At the PBE+D3 level, Ba3SrO2I4 (space group Cm) (remark: doubtful: it includes the strain energy of another functional's geometry) shows a Sr₂OI₂–Ba₂OI₂ mixing energy (Ibam endmembers as reference) of 2.408 meV atom⁻¹.